First-principles data

[hybrid DFT (HSE06)] SrTeO4 [Pbcn, orthorhombic]: computed minimum direct band gap = 4.38 eV